Computed values

crystal & symmetry & case & method & remark & substitution energy [eV] \\
\hline
NiAl2O4 & I41/amd & Ag substituting for Ni, 1 in 4 & GGA-PBEsol & - & 1.42 \\
Al2In2P3As & Fmm2 & Te substitutional on As (TeAs), 1 in 4 & r²SCAN & - & 1.34 \\
Pd2Si & P31m & Ge substituting for Pd (4-fold site), 1 in 18 & GGA-PBEsol & - & 2.82 \\
In2Zr6N & Fm-3m & P substitutional on N (PN), 1 in 4 & HSE & - & 0.93 \\
BiAuK2 & Cmcm & Ge substitutional on Bi (GeBi), 1 in 8 & PET-OMat-S (machine-learned potential) & - & 0.74 \\
L12 SnNi3 & Pm-3m & Ta substitutional on Sn (TaSn), 1 in 8 & r2SCAN+SOC & - & -1.05 \\
Ru2B3 & P63/mmc & F substitutional on B (FB) (6-fold site), 1 in 24 & r2SCAN+SOC & doubtful: it includes the strain energy of another functional's geometry & 1.83 \\
Ag2Cu7 & R-3 & Pd substituting for Cu (next to 6 Ag and 6 Cu), 1 in 28 & r²SCAN & - & -0.36 \\
TiHf4C2N3 & Immm & S substitutional on C (SC), 1 in 6 & HSE & doubtful: it includes the strain energy of another functional's geometry & 1.05 \\
PtTe & R-3m & Se substitutional on Pt (SePt), 1 in 14 & rVV10 & doubtful & 1.05 \\
SrAuF4 & I4/mcm & O substituting for F, 1 in 16 & HSE & doubtful: this method may have relaxed the cell to another structure than the given one & 1.24 \\
Sc3Pd7 & P-1 & Zn substituting for Pd (site 4 of 4), 1 in 21 & MACE-MPA-0 (machine-learned potential) & - & 0.24 \\
NaAgIn2Te4 & I-42m & Hg substituting for In, 1 in 8 & r²SCAN & - & 1.37 \\
Zr3HfC2 & P-3m1 & P substitutional on C (PC) (next to 6 Zr), 1 in 12 & PET-OMAD-S (machine-learned potential) & - & -0.34 \\
Cr2Ba3S6 & R-3c & Sr substitutional on Ba (SrBa), 1 in 12 & AM05 & not the ground state; doubtful: it includes the strain energy of another functional's geometry & 0.20 \\
WZn2O4 & C2/c & Ag substitutional on Zn (AgZn), 1 in 8 & SCAN & doubtful: it includes the strain energy of another functional's geometry & 1.14 \\